compound  symmetry  method  result
MgIn2SeSTe2  P1  r2SCAN  mean bond length at the S site for 3-fold coordination 2.499 angstrom
NaCu2PSe3S  Cm  HSE06  mean bond length at the S site for 3-fold coordination 2.234 angstrom; mean bond length at the Se site for 3-fold coordination 2.394 angstrom
ZrHf₂Se₄S₂  Cm, #8  r2SCAN  mean bond length at the S site for 3-fold coordination 2.553 angstrom; mean bond length at the Se site for 3-fold coordination 2.667 angstrom
Zr₃S₄Se₂  Cm, #8  r2SCAN+rVV10  mean bond length at the S site for 3-fold coordination 2.565 angstrom
ordered GaAlTe₁.₅S₁.₅  Cm, #8  r2SCAN+D3(BJ)  mean bond length at the S site for 3-fold coordination 2.401 angstrom; mean bond length at the Te site for 3-fold coordination 2.685 angstrom
ordered SbTeSe₀.₅S₀.₅  P1̄, #2  PBEsol  mean bond length at the S site for 3-fold coordination 2.672 angstrom
CsAcSeS  P2/m  r2SCAN  mean bond length at the S site for 3-fold coordination 3.042 angstrom; mean bond length at the Se site for 3-fold coordination 3.126 angstrom
AgAlGeSeS3  P1  r2SCAN  mean bond length at the S site for 3-fold coordination 2.354 angstrom
ordered InSe₀.₅S₀.₅  P2/m, #10  r2SCAN+D3(BJ)  mean bond length at the S site for 3-fold coordination 2.533 angstrom; mean bond length at the Se site for 3-fold coordination 2.635 angstrom
Ga₄InAgTe₂S₂Se₄  P2, #3  HSE06  mean bond length at the S site for 3-fold coordination 2.418 angstrom; mean bond length at the Te site for 3-fold coordination 2.702 angstrom
Zr₂HfSe₃S₃  P1, #1  r2SCAN+D3(BJ)  mean bond length at the S site for 3-fold coordination 2.555 angstrom
Pb4Se5S3  Cm  r2SCAN  mean bond length at the S site for 3-fold coordination 2.703 angstrom; mean bond length at the Se site for 3-fold coordination 2.819 angstrom